DFT results

TM predicts that rhombohedral CsRbPtH2 (R3m, no. 160) has a formation energy from the elements of -0.21 eV/atom. SCAN+rVV10 predicts that trigonal In3GaAl2N6 (P3m1, no. 156) has a formation energy from the elements of -0.64 eV/atom. Experiment gives KAlO2 (Pbca) a formation enthalpy of -1141 kJ/mol (298 K). HSE predicts that orthorhombic KAlO2 (Pna2_1, no. 33) has a formation energy from the elements of -2.64 eV/atom. GGA-PBEsol gives tetragonal Zr4PdHg (P4/mmm, no. 123) a formation energy from the elements of -0.37 eV/atom.